Simulation summary

We ran r²SCAN on cubic Ag1 Mg1 Pt1 Zr1 (No. 216) and found that its mean density of states in a window of roughly ±0.2 eV centred on EF is 0.646 states/eV per atom, its mean carrier speed at the Fermi energy is 4.496 10⁵ m/s, its unscreened plasma energy averaged over polarisation directions is 4.547 eV and its direction-averaged ρλ is 11.71 10⁻¹⁶ Ω m².

Measurements on unstrained InAgSe2 (I-42d) find a band gap of 1.18 eV. When InAgSe2 (P2/m) (on the lattice of YAgSe2) is calculated with GGA-PBEsol, the calculated VBM–CBM gap is 0.00 eV.